tetragonal MnFeNi6 intermetallic (P4/mmm) was studied in DFT-PBEsol (remark: doubtful: it includes the strain energy of another functional's geometry), where its heat of formation equals -0.07 eV per atom.

monoclinic PdNi3Sn4 intermetallic (Pm) (+3% biaxial strain parallel to (100), zero out-of-plane strain) was studied in DFT-PBEsol (remark: doubtful), where its elastic strain energy equals 19.78 meV per atom.